First-principles data

According to r²SCAN, F on O's site next to a vacancy of O in HfSiO4 (I41/amd) (charge +3, atom: F with 2 Hf at 2.09 to 2.20 Å and 2 O at 2.40 to 2.53 Å, part of the defect) has a ground-state q_Bader(F) of -0.76 e. According to r²SCAN on r²SCAN+rVV10 geometries, an F atom (bonded to C; one of 6 alike) of intact adsorbed hexafluoroacetylacetone (enol) on am-HfO2 with a surface F concentration of 6.7 at./nm² (θ = 0.84 nm⁻²) (remark: one small patch, and a learned potential made the glass; the surface is metastable, as it has a lower form; a bond of the surface opens) has a ground-state partial charge on F from Bader analysis of -0.66 e, an atoms-in-molecules (AIM) charge on F with the core vacancy present and its charge counted of 0.08 e, a screening electrons gained by the adsorbate with the core hole (Bader count, which overstates charge transfer) of 0.18 and a difference between the highest and lowest initial-state F 1s shifts of like atoms of 0.36 eV. According to r²SCAN on r²SCAN+rVV10 geometries, an F atom (in F4W; bonded to W; one of 2 alike) of the adsorbed product of the step O-H* + O-WF5* → (O)2WF4* + HF (earlier: WF6 binds at O-H and loses F as HF) on hydroxylated α-cristobalite SiO2(101) (single silanols, 4.9 OH/nm²) (θ = 0.61 nm⁻²) (remark: the product may have lower forms) has a ground-state partial charge on F from Bader analysis of -0.59 e and a difference between the highest and lowest initial-state F 1s shifts of like atoms of 0.05 eV. At the r²SCAN on r²SCAN+rVV10 geometries level, an F atom (in F2S, which has no bond to the surface; bonded to S; one of 2 alike) of reacted SF4 (split into F2S (with no bond to the surface) and 2 × F (on Si)) on Si(100)-(2×1), with one OH and one H on each dimer, and every OH on the same side of the row (coverage 0.85 per nm²) (remark: the surface is metastable, as it has a lower form; other products may be lower; less sure, as electrons probably drifted into a level that the hole pulls down; a charge-transfer final state, so the main line may lie higher) shows an atoms-in-molecules (AIM) charge on F with the core vacancy present and its charge counted of 0.03 e and a screening electrons gained by the adsorbate with the core hole (Bader count, which overstates charge transfer) of 0.46. According to r²SCAN, an added F atom (bonded to 2 Ti at 2.16 to 2.23 Å and 2 Hf at 2.35 to 2.37 Å; 1.4 Å outside the electrode's outer plane that the polarization points away from) at F on O's site (1.4 Å outside the electrode's outer plane that the polarization points away from) in a stack of orthorhombic Hf0.5Zr0.5O2 between TiN(111) electrodes (remark: one small model of the interface; atoms move off their sites; the stack's own moments are left out) has a Bader partial charge q of fluorine (ground state) of -0.86 e. At the r²SCAN level, Y on Ca's site next to a vacancy of F in CaF2 (Fm-3m) (charge 0, atom: F with 1 Y at 2.32 Å and 3 Ca at 2.40 to 2.41 Å, 2.3 Å from the defect) shows a ground-state q_Bader(F) of -0.85 e and a shift in the QTAIM atomic charge of F from its value in the defect-free crystal of 0.00 e. At the r²SCAN on r²SCAN+rVV10 geometries level, an F atom (bonded to Si, and to Ta of the surface; one of 3 alike) of intact adsorbed SiF4 on uncovered, distorted (100) face of TaN in its cubic phase (θ = 0.65 nm⁻²) (remark: the thin slab distorts; the surface is metastable, as it has a lower form; partly dissociated, with a bond stretched by over 18%) shows a ground-state partial charge on F from Bader analysis of -0.82 e, an atoms-in-molecules (AIM) charge on F with the core vacancy present and its charge counted of -0.07 e, a screening electrons gained by the adsorbate with the core hole (Bader count, which overstates charge transfer) of 0.47 and a difference between the highest and lowest initial-state F 1s shifts of like atoms of 0.09 eV. At the r²SCAN level, F bound to the N vacancy in vanadium nitride (VN) (No. 187) (F coordinated by 6 V and 8 N) shows a F Bader charge of -0.80 e and a F Bader volume of 7.9 Å^3. At the r²SCAN on r²SCAN+rVV10 geometries level, an F atom (bonded to Ge of the surface) of reacted NF3 (split into FN (on Ge and Si), F (on Si) and F (on Ge)) on clean p(2×2)-reconstructed Si0.5Ge0.5(100) surface with asymmetric dimers (θ = 0.82 nm⁻²) (remark: one random arrangement of the alloy; other products may be lower) shows a ground-state partial charge on F from Bader analysis of -0.71 e, an atoms-in-molecules (AIM) charge on F with the core vacancy present and its charge counted of 0.01 e and a screening electrons gained by the adsorbate with the core hole (Bader count, which overstates charge transfer) of 0.25. At the r²SCAN on r²SCAN+rVV10 geometries level, a surface F atom (bonded to Al; level with the adsorbate-free surface's top heavy atom; F-Al 1.65 Å; one of 2 alike) beside reacted SiMe3Cl (split into C3H9Si (on F) and Cl (on Al)) on F/AlN(0001) at θ = 0.75 F per surface Al (θ = 1.00 nm⁻²) (remark: the slab has an unscreened polarization field; other products may be lower) shows a ground-state partial charge on F from Bader analysis of -0.85 e and an atoms-in-molecules (AIM) charge on F with the core vacancy present and its charge counted of -0.01 e. At the r²SCAN on r²SCAN+rVV10 geometries level, an F atom (bonded to 3 Cu of the surface) of the adsorbed product of the step MoF6 → MoF5* + F* on bare Cu(111) (coverage 1.14 per nm²) (remark: may be in another magnetic state; the product may have lower forms) shows a ground-state partial charge on F from Bader analysis of -0.70 e, an atoms-in-molecules (AIM) charge on F with the core vacancy present and its charge counted of -0.06 e and a screening electrons gained by the adsorbate with the core hole (Bader count, which overstates charge transfer) of 0.55. According to r²SCAN, brittle cleavage on a (111) plane containing an interstitial fluorine layer in rhodium (Rh) (No. 225) (Γ_F = 4.0 nm⁻² (1 per 4 primitive 2D cells), cell charge q = 0, cut between atomic planes spaced by 2.19 Å, post-cleavage state with F on the geometry-optimized surface) (remark: r2SCAN probably overstates the clean faces' magnetism) has a F Bader charge of -0.64 e, a shortest F-Rh interatomic distance of 2.22 Å and a F height above the topmost host atom of 1.57 Å. According to r²SCAN on r²SCAN+rVV10 geometries, an F atom (in F5W; bonded to W; F-W 1.84 Å; one of 2 alike) of the adsorbed product of the step O-H* + WF6 → O-WF5* + HF on hydroxylated bixbyite In2O3(111) surface with 3.4 bridging OH groups per nm² (θ = 0.56 nm⁻²) (remark: the product may have lower forms; less sure, as electrons probably drifted into a level that the hole pulls down) has an atoms-in-molecules (AIM) charge on F with the core vacancy present and its charge counted of 0.06 e and a screening electrons gained by the adsorbate with the core hole (Bader count, which overstates charge transfer) of 0.36. According to r²SCAN, the Ti-F pair (Ti_Mo–F_S) in 2H-molybdenum disulfide (2H polytype, at the measured lattice, charge -1, atom: F with 1 Ti at 2.17 Å, 2 Mo at 2.20 Å and 1 S at 2.77 Å, part of the defect) has a ground-state q_Bader(F) of -0.73 e. At the r²SCAN on r²SCAN+rVV10 geometries level, an F atom (bonded to Al of the surface) of intact adsorbed SF4 on bare (0001) surface of α-Al2O3 (θ = 0.73 nm⁻²) (remark: partly dissociated, with a bond stretched by over 18%; at best metastable, as a reacted form is lower) shows a ground-state partial charge on F from Bader analysis of -0.72 e. At the r²SCAN level, a F interstitial in Nb4N3 (No. 139) (other low-energy F position, 6 Nb + 12 N coordination, distance to nearest ideal Nb site 2.07 Å) shows a F Bader charge of -0.87 e and a F Bader volume of 10.0 Å^3.